crystal  symmetry  case  functional  calculated E$_{gap}$ [eV]
In$_3$GaS$_4$ (indium gallium sulfide)  R3m  with the lattice vectors of In$_3$GaSe$_4$  DFT (LDA)  0.3
MoOBr$_2$I$_2$  C2/m  -0.75% (001) biaxial strain  DFT (LDA)  0.0
gamma-magnesium hydride  -  relaxed from Pca21  hybrid DFT (HSE06)  4.7
LiCu$_6$Ge (lithium copper germanide)  P-6m2  -  DFT (r2SCAN)  0.0